Computed values

Calculations on an O atom (neighbours Zn at 1.83 Å (which has 4 O), Zn at 1.95 Å (4 O), In at 2.13 Å (5 O); 2.4 Å from the defect) at interstitial H (charge -1; as H on metal; nearest metals In at 1.8 Å, In at 1.9 Å, Zn at 2.8 Å, Zn at 3.0 Å and Zn at 3.3 Å) in InGaZnO4 (amorphous, low density, 5.24 g/cm³) with DFT-r2SCAN (remark: such values missed their lab check; a learned potential made the glass; usually not the lowest form at this charge; includes a lasting rearrangement of the glass) yield a C_Q(¹⁷O) of 5.08 MHz and a η (EFG) of 0.09.